crystal, space group, system, theory, remark, result
Ta2W2Mo3, C2/m, -, r²SCAN, -, N(E) within ~0.2 eV of EF 0.407 states/eV per atom
Ga5PAs4, Cm, -, MACE-MPA-0 (machine-learned potential), without LO-TO splitting, maximum zone-center phonon frequency (no LO-TO splitting) 335 cm-1
La2FeNiGa4, Amm2, +2.4% biaxial strain in the (001) plane, GGA-PBE, -, calculated energy gap 0.00 eV
NaBiTi2O6, P4/mmm, -, GGA-PBE, doubtful, hole conductivity effective mass (directional harmonic mean) 1.482 m_0
half-Heusler HfPtGe, F-43m, -, GGA-PBEsol, -, density 12.98 g/cm³; mean NN distance 2.647 angstrom; lattice parameter a 6.113 angstrom; Hf-site bond length averaged over the 4 nearest neighbours 2.647 angstrom
Tl2Ga2Se3Te, P3m1, -, PBE+D3(BJ), -, cell volume per atom 28.4 Å^3/atom
HfSnSi2O8, I-4m2, -, GGA-PBE, -, hole conductivity effective mass (directional harmonic mean) 2.349 m_0; arithmetic mean of the Voigt and Reuss shear moduli 94.21 GPa; VRH Young's modulus 244.0 GPa; second-order elastic constant C11 362.4 GPa; second-order elastic constant C12 52.81 GPa
SnGe, P63/mmc, -, r2SCAN+rVV10, -, calculated energy gap 0.00 eV